formula; space group; case; method; atomic volume [A^3/atom]
ScPtCo2; P4/mmm; all spins aligned parallel; TM; 13.8
Zr3Br2Cl4; P3m1; -; HSE06+D3; 23.2
In2BiSb; P-4m2; -; SCAN+rVV10; 36.0
MgLa3O; Pm-3m; at 0.5 GPa; r²SCAN; 26.7
Mg6TiO8; Fm-3m; -; r²SCAN; 9.9
ZnBAsO5; P3121; -; r²SCAN; 10.3
RhAg7; Fm-3m; -; GGA-PBEsol; 16.2
W2NbS5Te; P3m1; -; rVV10; 20.2
MgHf2Pt4Zn; R-3m; -1.2% uniaxial strain along [0001]; HSE; 16.6
Cu4S3; I41/amd; -; GGA-PBEsol; 18.6
TaPd6Zn; P4/mmm; at 9 GPa; HSE; 14.3
NiGaSe2; P-4m2; at 1.5 GPa; GGA-PBEsol; 20.2